Calculated properties

Within rVV10, C5F2BrI2N [P21/c] is found to have a formation energy of -0.32 eV/atom.

MgSc4Ag2Zn [R-3m] was studied in vdW-DF2, where its formation energy equals -0.23 eV/atom.

Within HSE06, Ba2LuBiO6 [R-3, #148] is found to have a formation energy of -2.51 eV/atom.

Within r2SCAN, SrCrF6 [R-3m, #166] (remark: doubtful: it includes the strain energy of another functional's geometry) is found to have a formation energy of -3.32 eV/atom.

Sc2MnPt9 [I4/mmm, #139] (I4/mmm chemical order, 56% hetero-pairs) was studied in r2SCAN, where its formation energy equals -0.92 eV/atom.

Na6H2ClF3 [Cm, #8] was studied in PBEsol, where its formation energy equals -1.69 eV/atom.

Within LDA, Pd3Nb2S8 [P-3m1] (remark: doubtful: it includes the strain energy of another functional's geometry) is found to have a formation energy of -0.67 eV/atom.

manganese disulfide [Fd-3m, #227] was studied in MS-PBEl, where its formation energy equals -0.61 eV/atom. Measurements on MnS2 (Pa-3) find a formation enthalpy of -53.5 kcal/mol, or -0.773 eV/atom (298 K).

Ge4Sb2Se7 [R-3m] was studied in r²SCAN+rVV10, where its formation energy equals -0.21 eV/atom.

Within r²SCAN-L, TaCoPtAl [F-43m] is found to have a formation energy of -0.50 eV/atom.

aluminum arsenide [I4/mmm, #139] was studied in OFR2 (remark: doubtful: it includes the strain energy of another functional's geometry), where its formation energy equals -0.27 eV/atom. As measured, AlAs (F-43m) has a formation enthalpy of -116.3 kJ/mol (298.15 K).

Within mBEEF, Pt5Ni2Ge4 [P3m1, #156] (remark: doubtful: it includes the strain energy of another functional's geometry) is found to have a formation energy of -0.37 eV/atom.

ScSeS [P-1, #2] was studied in PBEsol, where its formation energy equals -1.56 eV/atom.

La6GeAs2 [Amm2, #38] was studied in r2SCAN, where its formation energy equals -0.99 eV/atom.

Within PET-OMAD-S (machine-learned potential), YRh2Zn3 [P6/mmm, #191] is found to have a formation energy of -0.57 eV/atom.

Within WC, Cu2CdO4 [I41/a, #88] (remark: doubtful: it includes the strain energy of another functional's geometry) is found to have a formation energy of -0.72 eV/atom.

K6Na6BiAs3 [Cm, #8] was studied in PBEsol, where its formation energy equals -0.36 eV/atom.

Within HSE06, CaCu6Ga2 [P4/mmm, #123] is found to have a formation energy of -0.14 eV/atom.

Within PBEsol, CuFe2Si [Fm-3m, #225] is found to have a formation energy of -0.18 eV/atom.

Within BEEF-vdW, HfMnRhGe [F-43m, #216] is found to have a formation energy of -0.48 eV/atom.

CuInSn2O6 [R3, #146] was studied in LDA (remark: doubtful: it includes the strain energy of another functional's geometry), where its formation energy equals -1.72 eV/atom.

Ga4Se3S2 [C2/m, #12] was studied in HSE06 (remark: doubtful: it includes the strain energy of another functional's geometry), where its formation energy equals -0.48 eV/atom.

La12Sn3Al [P4/mmm, #123] was studied in PET-OMat-S (machine-learned potential), where its formation energy equals -0.41 eV/atom.

Within r2SCAN, CsBi2NbSe6 [C2/m, #12] (remark: doubtful: it includes the strain energy of another functional's geometry) is found to have a formation energy of -0.70 eV/atom.